DFT results

CsRb (space group P4/mmm), neutral Rb vacancy, 32-atom cell, Cs-rich by PET-OMat-S (machine-learned potential) (remark: doubtful: it relaxed to a cell whose proportions differ from the given one's by over 8%) → defect formation enthalpy ΔH$_f$ 0.11 eV
Al$_5$GaIn$_2$N$_8$ (space group P3m1, #156), neutral aluminum vacancy ($\mathrm{V_{Al}}$) (site 4 of 5), 48-atom cell, from the pure elements by PBE → defect formation enthalpy ΔH$_f$ 8.12 eV
C$_6$HfSi$_3$Ti$_2$ (space group P31m, #157), neutral titanium vacancy ($\mathrm{V_{Ti}}$), 36-atom cell, from the pure elements by PBE → defect formation enthalpy ΔH$_f$ 7.31 eV
HfO$_6$Pb$_2$Ti (space group I4mm, #107), neutral interstitial hydrogen atom ($\mathrm{H_{i}}$), 30-atom cell, from the pure elements by SevenNet-0 (machine-learned potential) → defect formation enthalpy ΔH$_f$ 0.52 eV
hexagonal ordered InGa0.5Al0.5O3 (space group P-6m2), v_O⁰ defect (next to 3 Al), 30-atom cell, from the pure elements by PBEsol → defect formation enthalpy ΔH$_f$ 6.15 eV
CNNb$_2$ (space group R-3m, #166), neutral nitrogen vacancy ($\mathrm{V_{N}}$), 28-atom cell, from the pure elements by PBEsol (remark: doubtful: it includes the strain energy of another functional's geometry) → defect formation enthalpy ΔH$_f$ 1.88 eV
AlN (aluminium nitride) (space group F-43m, #216), neutral aluminum-on-nitrogen antisite defect ($\mathrm{Al_{N}}$), 32-atom cell, Al-rich by PBE → defect formation enthalpy ΔH$_f$ 8.51 eV
Cd$_2$MgO$_6$Zn$_3$ (space group Cm, #8), neutral cadmium vacancy ($\mathrm{V_{Cd}}$) (site 2 of 2), 36-atom cell, from the pure elements by SevenNet-0 (machine-learned potential) → defect formation enthalpy ΔH$_f$ 3.99 eV
MoNbS$_2$Se$_2$ (space group P-6m2, #187), neutral molybdenum-on-niobium antisite defect ($\mathrm{Mo_{Nb}}$), 24-atom cell, from the pure elements by rev-vdW-DF2 → defect formation enthalpy ΔH$_f$ 0.58 eV
ordered W$_{0.875}$Mo$_{0.125}$ (space group P-4m2, #115), neutral molybdenum vacancy ($\mathrm{V_{Mo}}$), 32-atom cell, Mo-rich by PET-MAD-S 1.6 (machine-learned potential) → defect formation enthalpy ΔH$_f$ 3.59 eV
S$_3$SeSnZr (space group P3m1, #156), neutral selenium vacancy ($\mathrm{V_{Se}}$), 24-atom cell, from the pure elements by PBE+D3(BJ) → defect formation enthalpy ΔH$_f$ 3.41 eV
AlNiY (space group P-62m, #189), neutral aluminum-on-nickel antisite defect ($\mathrm{Al_{Ni}}$) (9-fold site), 27-atom cell, from the pure elements by r2SCAN (remark: doubtful: it includes the strain energy of another functional's geometry) → defect formation enthalpy ΔH$_f$ 0.41 eV
BrKO$_3$ (space group R3m, #160), neutral bromine interstitial ($\mathrm{Br_{i}}$), 45-atom cell, from the pure elements by r2SCAN+D4 (remark: doubtful: it includes the strain energy of another functional's geometry) → defect formation enthalpy ΔH$_f$ 1.03 eV
InSbTe$_3$ (space group P-1, #2), neutral antimony-on-tellurium antisite defect ($\mathrm{Sb_{Te}}$) (next to 3 In, 2 Sb and 1 Te), 30-atom cell, from the pure elements by PBE+D3(BJ) (remark: doubtful: it includes the strain energy of another functional's geometry) → defect formation enthalpy ΔH$_f$ 0.48 eV
MgZnGeO4 (space group I212121), neutral Ge-on-Zn antisite, 28-atom cell, from the pure elements by PBE → defect formation enthalpy ΔH$_f$ 1.82 eV
orthorhombic ruthenium diboride, neutral boron interstitial ($\mathrm{B_{i}}$), 24-atom cell, B-rich by MACE-MPA-0 (machine-learned potential) → defect formation enthalpy ΔH$_f$ 2.12 eV